formula, case, theory, d(W–O) [Å], d(W–Cl) [Å]
gaseous dichlorodioxotungsten (WO2Cl2), "W atom (bonded to 2 O and 2 Cl), molecule in vacuo", r²SCAN+rVV10, 1.70, 2.24